Simulation summary

HSE06 (relaxed in HSE06) predicts that F on O's site in amorphous In-Ga oxide (In:Ga = 2:1) (at an O site originally bonded to Ga at 1.87 Å, Ga at 1.89 Å, In at 2.41 Å, In at 2.47 Å) (remark: a learned potential made the glass; not checked against measurements; one site in one model) has an energy of the oxygen vacancy filling reaction with half a molecule of F₂ (defect charge 0 unfilled and +1 filled, Fermi level at the conduction band minimum, negative if favoured) of -4.34 eV.
HISS predicts that substitutional N at the O site in a-InGaZnO with In:Ga:Zn = 3:1:2 (parent site O, CN = 3: Ga (1.80 Å), In (2.07 Å), In (2.24 Å)) (remark: a learned potential made the glass; not checked against measurements, and a related check on crystals missed; one site in one model) has an energy of the oxygen vacancy filling reaction with half a molecule of N₂ (defect charge 0 unfilled and -1 filled, Fermi level at the conduction band minimum, negative if favoured) of 0.44 eV and an energy of the oxygen vacancy filling reaction with half a molecule of N₂ (defect charge +2 unfilled and -1 filled, Fermi level at the conduction band minimum, negative if favoured) of 0.36 eV.
HSE06 (relaxed in HSE06) gives fluorine incorporated in place of oxygen in an amorphous InGaZnO₄ network quenched at 3 kelvin per picosecond (at an O site with original In–O bond lengths of 2.06, 2.09 and 2.10 Å) (remark: a learned potential made the glass; not checked against measurements; one site in one model) an energy of the oxygen vacancy filling reaction with half a molecule of F₂ (defect charge 0 unfilled and +1 filled, Fermi level at the conduction band minimum, negative if favoured) of -4.19 eV and an energy of the oxygen vacancy filling reaction with half a molecule of F₂ (defect charge +2 unfilled and +1 filled, Fermi level at the conduction band minimum, negative if favoured) of -5.07 eV.
r²SCAN predicts that Cl on O's site in amorphous In-Ga-Zn oxide (In:Ga:Zn = 1:3:2) (at an O site originally bonded to Ga at 1.82 Å, Zn at 1.99 Å, Zn at 2.00 Å, Zn at 2.02 Å) (remark: a learned potential made the glass; not checked against measurements; one site in one model) has an energy of the oxygen vacancy filling reaction with half a molecule of Cl₂ (defect charge 0 unfilled and +1 filled, Fermi level at the conduction band minimum, negative if favoured) of -1.70 eV and an energy of the oxygen vacancy filling reaction with half a molecule of Cl₂ (defect charge +2 unfilled and +1 filled, Fermi level at the conduction band minimum, negative if favoured) of -1.55 eV.
HSE predicts that substitutional N at the O site in a-InGaZnO with In:Ga:Zn = 10:1:1 (mean over 3 sites with 3 In around the replaced O) (remark: a learned potential made the glass; not checked against measurements, and a related check on crystals missed; the sites that gave a value needn't be typical) has an energy of the oxygen vacancy filling reaction with half a molecule of N₂ (defect charge 0 unfilled and -1 filled, Fermi level at the conduction band minimum, negative if favoured) of 1.45 eV and an energy of the oxygen vacancy filling reaction with half a molecule of N₂ (defect charge +2 unfilled and -1 filled, Fermi level at the conduction band minimum, negative if favoured) of 1.71 eV.
HSE06 (relaxed in HSE06) predicts that substitutional Cl on the O site in amorphous In-Zn-O (In:Zn = 5:1) (site-averaged value) (remark: a learned potential made the glass; not checked against measurements; the sites that gave a value needn't be typical) has an energy of the oxygen vacancy filling reaction with half a molecule of Cl₂ (defect charge +2 unfilled and +1 filled, Fermi level at the conduction band minimum, negative if favoured) of -1.41 eV and an energy of the oxygen vacancy filling reaction with half a molecule of Cl₂ (defect charge 0 unfilled and +1 filled, Fermi level at the conduction band minimum, negative if favoured) of -2.65 eV.
HISS gives substitutional N at the O site in a-InGaZnO with In:Ga:Zn = 4:2:3 (site-averaged value) (remark: a learned potential made the glass; not checked against measurements, and a related check on crystals missed) an energy of the oxygen vacancy filling reaction with half a molecule of N₂ (defect charge 0 unfilled and -1 filled, Fermi level at the conduction band minimum, negative if favoured) of -0.13 eV.
HISS predicts that substitutional N on the O site in amorphous In-Zn-O (In:Zn = 2:1) (at an O site with original In–O bond lengths of 2.09, 2.09 and 2.12 Å) (remark: a learned potential made the glass; not checked against measurements, and a related check on crystals missed; one site in one model; includes a lasting rearrangement of the glass) has an energy of the oxygen vacancy filling reaction with half a molecule of N₂ (defect charge 0 unfilled and -1 filled, Fermi level at the conduction band minimum, negative if favoured) of 1.21 eV and an energy of the oxygen vacancy filling reaction with half a molecule of N₂ (defect charge +2 unfilled and -1 filled, Fermi level at the conduction band minimum, negative if favoured) of 1.85 eV.
HSE06 (relaxed in HSE06) gives substitutional F at the O site in a-InGaZnO with In:Ga:Zn = 5:1:3 (O site originally coordinated by two Zn at 1.91 and 1.98 Å and two In at 2.29 and 2.50 Å) (remark: a learned potential made the glass; not checked against measurements; one site in one model; includes a lasting rearrangement of the glass) an energy of the oxygen vacancy filling reaction with half a molecule of F₂ (defect charge 0 unfilled and +1 filled, Fermi level at the conduction band minimum, negative if favoured) of -5.51 eV and an energy of the oxygen vacancy filling reaction with half a molecule of F₂ (defect charge +2 unfilled and +1 filled, Fermi level at the conduction band minimum, negative if favoured) of -4.40 eV.
DD-PBE0 predicts that substitutional Cl at the O site in a-InGaZnO with In:Ga:Zn = 5:1:6 (parent site O, CN = 3: Ga (1.82 Å), In (2.13 Å), In (2.19 Å)) (remark: a learned potential made the glass; not checked against measurements; one site in one model) has an energy of the oxygen vacancy filling reaction with half a molecule of Cl₂ (defect charge 0 unfilled and +1 filled, Fermi level at the conduction band minimum, negative if favoured) of -1.80 eV and an energy of the oxygen vacancy filling reaction with half a molecule of Cl₂ (defect charge +2 unfilled and +1 filled, Fermi level at the conduction band minimum, negative if favoured) of -1.46 eV.
HSE predicts that substitutional F at the O site in a-InGaZnO with In:Ga:Zn = 1:1:2 (at an O site with original bond lengths of 1.80 and 1.88 Å (Ga–O) and 1.96 Å (Zn–O)) (remark: a learned potential made the glass; not checked against measurements; one site in one model) has an energy of the oxygen vacancy filling reaction with half a molecule of F₂ (defect charge 0 unfilled and +1 filled, Fermi level at the conduction band minimum, negative if favoured) of -3.91 eV and an energy of the oxygen vacancy filling reaction with half a molecule of F₂ (defect charge +2 unfilled and +1 filled, Fermi level at the conduction band minimum, negative if favoured) of -4.03 eV.
DD-PBE0 gives Cl on O's site in amorphous In-Zn oxide (In:Zn = 1:3) (at an O site originally bonded to Zn at 1.98 Å, Zn at 2.03 Å, Zn at 2.04 Å, In at 2.06 Å) (remark: a learned potential made the glass; not checked against measurements; one site in one model) an energy of the oxygen vacancy filling reaction with half a molecule of Cl₂ (defect charge 0 unfilled and +1 filled, Fermi level at the conduction band minimum, negative if favoured) of -1.13 eV and an energy of the oxygen vacancy filling reaction with half a molecule of Cl₂ (defect charge +2 unfilled and +1 filled, Fermi level at the conduction band minimum, negative if favoured) of -1.09 eV.
HISS predicts that substitutional N on the O site in amorphous Ga-Zn-O (Ga:Zn = 1:2) (O site with d(O–Ga) = 1.89 Å and d(O–Zn) = 1.96, 2.01, 2.02 Å in the defect-free cell) (remark: a learned potential made the glass; not checked against measurements, and a related check on crystals missed; one site in one model) has an energy of the oxygen vacancy filling reaction with half a molecule of N₂ (defect charge 0 unfilled and -1 filled, Fermi level at the conduction band minimum, negative if favoured) of -0.42 eV and an energy of the oxygen vacancy filling reaction with half a molecule of N₂ (defect charge +2 unfilled and -1 filled, Fermi level at the conduction band minimum, negative if favoured) of -1.60 eV.
HISS gives substitutional F on the O site in amorphous Ga-Zn-O (Ga:Zn = 5:1) (at an O site with original bond lengths of 1.81 and 1.84 Å (Ga–O) and 2.08 Å (Zn–O)) (remark: a learned potential made the glass; not checked against measurements; one site in one model) an energy of the oxygen vacancy filling reaction with half a molecule of F₂ (defect charge 0 unfilled and +1 filled, Fermi level at the conduction band minimum, negative if favoured) of -3.22 eV and an energy of the oxygen vacancy filling reaction with half a molecule of F₂ (defect charge +2 unfilled and +1 filled, Fermi level at the conduction band minimum, negative if favoured) of -5.01 eV.
HSE gives substitutional Cl on the O site in amorphous In-Zn-O (In:Zn = 1:2) (parent site O, CN = 3: Zn (1.88 Å), In (2.03 Å), In (2.05 Å)) (remark: a learned potential made the glass; not checked against measurements; one site in one model; includes a lasting rearrangement of the glass) an energy of the oxygen vacancy filling reaction with half a molecule of Cl₂ (defect charge 0 unfilled and +1 filled, Fermi level at the conduction band minimum, negative if favoured) of -1.29 eV and an energy of the oxygen vacancy filling reaction with half a molecule of Cl₂ (defect charge +2 unfilled and +1 filled, Fermi level at the conduction band minimum, negative if favoured) of -2.34 eV.
HSE gives substitutional F on the O site in amorphous In-Ga-O (In:Ga = 1:2) (parent site O, CN = 3: Ga (1.78 Å), In (2.05 Å), In (2.12 Å)) (remark: a learned potential made the glass; not checked against measurements; one site in one model) an energy of the oxygen vacancy filling reaction with half a molecule of F₂ (defect charge 0 unfilled and +1 filled, Fermi level at the conduction band minimum, negative if favoured) of -3.86 eV and an energy of the oxygen vacancy filling reaction with half a molecule of F₂ (defect charge +2 unfilled and +1 filled, Fermi level at the conduction band minimum, negative if favoured) of -5.45 eV.
r²SCAN gives substitutional F on the O site in amorphous Ga-Zn-O (Ga:Zn = 2:1) (at an O site with original Ga–O bond lengths of 1.86, 1.92 and 2.02 Å) (remark: a learned potential made the glass; not checked against measurements; one site in one model) an energy of the oxygen vacancy filling reaction with half a molecule of F₂ (defect charge 0 unfilled and +1 filled, Fermi level at the conduction band minimum, negative if favoured) of -4.87 eV and an energy of the oxygen vacancy filling reaction with half a molecule of F₂ (defect charge +2 unfilled and +1 filled, Fermi level at the conduction band minimum, negative if favoured) of -4.69 eV.
HSE predicts that substitutional N at the O site in a-InGaZnO with In:Ga:Zn = 2:3:1 (nearest neighbors of the original O atom: Ga (1.86 Å), Zn (2.05 Å), In (2.10 Å), In (2.30 Å)) (remark: a learned potential made the glass; not checked against measurements, and a related check on crystals missed; one site in one model) has an energy of the oxygen vacancy filling reaction with half a molecule of N₂ (defect charge 0 unfilled and -1 filled, Fermi level at the conduction band minimum, negative if favoured) of 0.45 eV and an energy of the oxygen vacancy filling reaction with half a molecule of N₂ (defect charge +2 unfilled and -1 filled, Fermi level at the conduction band minimum, negative if favoured) of 1.11 eV.
HSE predicts that substitutional N at the O site in a-InGaZnO with In:Ga:Zn = 3:2:1 (parent site O, CN = 3: Zn (2.01 Å), In (2.04 Å), In (2.10 Å)) (remark: a learned potential made the glass; not checked against measurements, and a related check on crystals missed; one site in one model) has an energy of the oxygen vacancy filling reaction with half a molecule of N₂ (defect charge 0 unfilled and -1 filled, Fermi level at the conduction band minimum, negative if favoured) of 1.01 eV and an energy of the oxygen vacancy filling reaction with half a molecule of N₂ (defect charge +2 unfilled and -1 filled, Fermi level at the conduction band minimum, negative if favoured) of 1.10 eV.
HSE predicts that substitutional F at the O site in a-InGaZnO with In:Ga:Zn = 3:1:1 (O site whose first coordination shell was Zn at 1.96, 2.06 and 2.14 Å plus In at 2.08 Å) (remark: a learned potential made the glass; not checked against measurements; one site in one model) has an energy of the oxygen vacancy filling reaction with half a molecule of F₂ (defect charge 0 unfilled and +1 filled, Fermi level at the conduction band minimum, negative if favoured) of -4.41 eV and an energy of the oxygen vacancy filling reaction with half a molecule of F₂ (defect charge +2 unfilled and +1 filled, Fermi level at the conduction band minimum, negative if favoured) of -4.32 eV.
HSE predicts that F on O's site in amorphous In-Ga oxide (In:Ga = 3:1) (at an O site originally bonded to In at 2.15 Å, In at 2.16 Å, In at 2.17 Å, In at 2.21 Å) (remark: a learned potential made the glass; not checked against measurements; one site in one model) has an energy of the oxygen vacancy filling reaction with half a molecule of F₂ (defect charge 0 unfilled and +1 filled, Fermi level at the conduction band minimum, negative if favoured) of -4.62 eV and an energy of the oxygen vacancy filling reaction with half a molecule of F₂ (defect charge +2 unfilled and +1 filled, Fermi level at the conduction band minimum, negative if favoured) of -4.58 eV.
r²SCAN predicts that Cl on O's site in amorphous In2O3 (at an O site originally bonded to In at 2.10 Å, In at 2.18 Å, In at 2.21 Å, In at 2.22 Å) (remark: a learned potential made the glass; not checked against measurements; one site in one model) has an energy of the oxygen vacancy filling reaction with half a molecule of Cl₂ (defect charge +2 unfilled and +1 filled, Fermi level at the conduction band minimum, negative if favoured) of -0.77 eV.
HSE06 (relaxed in HSE06) gives substitutional N on the O site in amorphous In-Ga-O (In:Ga = 1:5) (at an O site with original Ga–O bond lengths of 1.85, 1.90 and 1.91 Å) (remark: a learned potential made the glass; not checked against measurements, and a related check on crystals missed; one site in one model) an energy of the oxygen vacancy filling reaction with half a molecule of N₂ (defect charge 0 unfilled and -1 filled, Fermi level at the conduction band minimum, negative if favoured) of -1.91 eV and an energy of the oxygen vacancy filling reaction with half a molecule of N₂ (defect charge +2 unfilled and -1 filled, Fermi level at the conduction band minimum, negative if favoured) of -2.56 eV.
HSE gives the O-site N dopant in a-Ga₂O₃ (site-averaged value) (remark: a learned potential made the glass; not checked against measurements, and a related check on crystals missed) an energy of the oxygen vacancy filling reaction with half a molecule of N₂ (defect charge 0 unfilled and -1 filled, Fermi level at the conduction band minimum, negative if favoured) of -0.77 eV and an energy of the oxygen vacancy filling reaction with half a molecule of N₂ (defect charge +2 unfilled and -1 filled, Fermi level at the conduction band minimum, negative if favoured) of -2.39 eV.